Computed values

According to r²SCAN, monoclinic Al5 Cu2 Ni1 Pt2 in Cm has a mean distance from the Pt site to its first shell of neighbours of 2.674 Å.
At the GGA-PBEsol level, monoclinic ordered MgPt5As1.5P0.5 in C2 shows a mean distance from the Pt site to its first shell of neighbours of 2.737 Å.